amorphous gallium-zinc oxide (2:1 Ga:Zn), O atom (bonded to 2 Ga and 1 Zn; 3.21 Å from the defect) at an O vacancy (charge 0; the missing O was bonded to 2 Ga and 1 Zn; nearest metals Ga at 1.4 Å, Ga at 1.6 Å, Zn at 2.4 Å, Ga at 3.1 Å and Ga at 3.3 Å) by LAK on r²SCAN geometries (remark: such values missed their lab check; a learned potential made the glass) → ¹⁷O quadrupole coupling constant (C_Q) 3.80 MHz
bare GaN(10-10), ordered monolayer of the carboxylic acid C13H10O2 (R-COOH → RCOO* + H*, R = biphenyl-4-yl, H* on a surface anion), 2.43 molecules per nm², 2 per cell by optB88-vdW on rev-vdW-DF2 geometries (remark: this kind of calculation missed its lab check; such changes were mostly too negative) → work function shift relative to the uncoated surface, from the vacuum potential step in the absence of band bending -1.22 eV
elementary step SiH₃N(CH₃)₂* → SiH₂N(CH₃)₂* + H* on the Cl-precovered (7.6 per nm²) Si-terminated IrSi(011) surface, axes b < a < c, 1.57 nm² cell by optB88-vdW//rev-vdW-DF2 (remark: the same calculation in rev-vdW-DF2 missed its lab check on clean surfaces' barriers; it may split as it lands; the layer rearranges into a higher form than its reference, and a lower one may exist) → reaction barrier measured from the adsorbed reactant 0.63 eV
interstitial F near the interface of amorphous HfO2 on amorphous InGa3Zn2O8, 5.4 Å into the amorphous InGa3Zn2O8 from interface 1, bonded to 1 Ga at charge +1, bonded to 2 Zn at charge -1, Fermi level at the VBM of amorphous InGa3Zn2O8, against F2 molecules by HISS (remark: one site in one model; includes a wider rearrangement of the stack; the defect moves or rebonds away from this site; not checked against measurements) → formation energy, charge state +1 -3.85 eV
Ge_2Si≡Ge• centre near the interface of SiO₂ on relaxed Si₀.₂₅Ge₀.₇₅(001), 0.5 Å into the Si0.25Ge0.75 from interface 2, total charge -1, reaction: Ge-H + H in a bond of the channel → bare Ge + H2 by r²SCAN + harmonic transition-state theory (remark: one path at one site in one model; the bonds that change differ from those named; only H's modes are counted, with one too many at the saddle; no tunnelling; the same calculation in HSE06 missed its lab check) → ratio of forward rate constants for H and D, k_f(H)/k_f(D), at 125 °C 1.3, ratio of forward rate constants for H and D, k_f(H)/k_f(D), at 400 °C 1.1
otherwise H-covered Si(110), band of the Si-H stretch of SiH bonded to Ge and two Si (one mode per cell) beside the reacting site before the step SiH2Cl2(g) → SiHCl2* + H* (at two bonded surface atoms (bare Ge and bare Ge)), 1.3 nm² cell by r²SCAN+rVV10 → harmonic normal-mode frequency 2129 cm-1, Morse-corrected vibrational frequency 2049 cm-1, harmonic frequency ω of the deuterated analog (D for H) 1531 cm-1
aqueous cleavage of the Hf-O bond of Hf(OH)₃-OZr(OH)₃ (a cluster model of doped or mixed HfO₂) by HF, 3 further explicit waters, etchant at 1 mol/L, a path on which the metal first binds the new group by ωB97M-V/C-PCM//B3LYP-D4 (remark: this method missed its lab check; includes the metal's uptake of water; the metal may hold too few waters; forms with a further bridge, which can be much lower, were left out) → G(TS2) − G(separated reactants) for the Hf–O bond-breaking step at 25 °C -129.0 kJ mol⁻¹
one He atom on free-standing graphene with a trivacancy by rev-vdW-DF2 on r²SCAN+rVV10 geometries (remark: r2SCAN+rVV10 missed its lab check on the few such cases measured; partly strain, at r2SCAN+rVV10's lattice constant) → energy of the penetration transition state with respect to the free gas 1.48 eV